Computed values

We ran rev-vdW-DF2 on Mo2Ru [Cmme] (on the lattice of Mo2Ag) and found that its DOS near EF (about ±0.2 eV) is 1.266 states/eV per atom.
We ran HISS on Au₂MoMg [P4/mmm, tetragonal] and found that its DOS near EF (about ±0.2 eV) is 0.391 states/eV per atom and its mean Fermi speed is 6.805 10⁵ m/s.
We ran MS-PBEl on Zn₂Ca [Fd3̄m, cubic] and found that its DOS near EF (about ±0.2 eV) is 0.503 states/eV per atom.
We ran HSE06 on Pt₂HfSc₂ [P3̄m1, trigonal] and found that its DOS near EF (about ±0.2 eV) is 0.292 states/eV per atom.
We ran LDA+SOC on W₂C [Pnnm, orthorhombic] and found that its DOS near EF (about ±0.2 eV) is 0.496 states/eV per atom.
When Fe₂MnGd₂ [Immm, orthorhombic] (at 7.5 gigapascals) is calculated with LDA+U, the DOS near EF (about ±0.2 eV) is 1.017 states/eV per atom, the spin polarisation near the Fermi level is -1.37 % and the max. atomic spin moment ms is 6.995 Bohr magnetons.
When Hf₃Te₂ [I4/mmm, tetragonal] is calculated with rVV10, the DOS near EF (about ±0.2 eV) is 0.564 states/eV per atom.
When CuZnSi [F4̄3m, cubic] (lattice fixed to that of AuCuSi) is calculated with HISS+SOC, the DOS near EF (about ±0.2 eV) is 0.262 states/eV per atom and the mean Fermi speed is 12.31 10⁵ m/s.
We ran HSE03 on Zn₂Cd₂MgSr [P3̄m1, trigonal] and found that its DOS near EF (about ±0.2 eV) is 0.408 states/eV per atom.
We ran r2SCAN on B₅N₃As₂ [Imm2, orthorhombic] and found that its DOS near EF (about ±0.2 eV) is 0.025 states/eV per atom.
When Rh₂Re [Cmcm, orthorhombic] ((010) plane strained biaxially by +1%) is calculated with r2SCAN+SOC, the DOS near EF (about ±0.2 eV) is 0.630 states/eV per atom, the strain energy is 5.644 meV per atom and the mean biaxial stress (tension positive) is 6.310 GPa.
When Zn₂Ni₂NbTi [P3̄m1, trigonal] (at 10 gigapascals) is calculated with r2SCAN+SOC, the DOS near EF (about ±0.2 eV) is 0.381 states/eV per atom.
We ran r2SCAN on TaHf₃C₂N₂ [P4/mmm, tetragonal] and found that its DOS near EF (about ±0.2 eV) is 0.276 states/eV per atom.
When Ti3C [Cmcm] is calculated with HSE12s, the DOS near EF (about ±0.2 eV) is 0.608 states/eV per atom.
We ran r2SCAN on η-Ti₃N₂ [R3̄m, rhombohedral] (at 10 gigapascals) and found that its DOS near EF (about ±0.2 eV) is 0.386 states/eV per atom.
When ZnPtSr [P6₃/mmc, hexagonal] is calculated with PBEsol+SOC (remark: doubtful), the DOS near EF (about ±0.2 eV) is 0.372 states/eV per atom.
We ran MS-B86bl on Ru3Pt [Pm-3m] (on the lattice of Fe3Pt) and found that its DOS near EF (about ±0.2 eV) is 0.840 states/eV per atom and its mean Fermi speed is 6.928 10⁵ m/s.
We ran WC on alpha-Ti [P63/mmc] and found that its DOS near EF (about ±0.2 eV) is 1.166 states/eV per atom and its mean Fermi speed is 2.637 10⁵ m/s.
When Hf2AlC [R3m] is calculated with HSE06, the DOS near EF (about ±0.2 eV) is 0.203 states/eV per atom and the mean Fermi speed is 7.057 10⁵ m/s.
When FeCrV₄ [P4/mmm, tetragonal] ((001) plane strained biaxially by +2%) is calculated with WC, the DOS near EF (about ±0.2 eV) is 0.740 states/eV per atom.
We ran HSE06 on CoTe2 [P-3m1] and found that its DOS near EF (about ±0.2 eV) is 0.334 states/eV per atom.
We ran r2SCAN on RbNaZnF6 [P312] (remark: doubtful: two programs disagree under PBEsol) and found that its DOS near EF (about ±0.2 eV) is 1.222 states/eV per atom.
When AgW₃ [Pm3̄m, cubic] is calculated with MS0, the DOS near EF (about ±0.2 eV) is 0.536 states/eV per atom and the mean Fermi speed is 6.530 10⁵ m/s.
We ran rVV10 on SnTe₂ [R3̄m, rhombohedral] (remark: doubtful: it relaxed to a cell whose proportions differ from the given one's by over 8%) and found that its DOS near EF (about ±0.2 eV) is 0.686 states/eV per atom.